DFT results

According to RPBE on r²SCAN geometries, K in solid solution in V$_2$N (divanadium nitride) (#162) (element-rich limits at μ$_i$ = μ$_i$(pure element) or where a vacancy formation energy reaches zero, other compounds neglected) (remark: the same calculation in r2SCAN missed its lab check) has an activation energy for V-vacancy-mediated diffusion at equilibrium under V-rich conditions, referenced to the most stable site of 4.18 eV and an equilibrium activation energy Q for diffusion via V vacancies in the N-rich limit, measured from its lowest-energy site of 2.91 eV.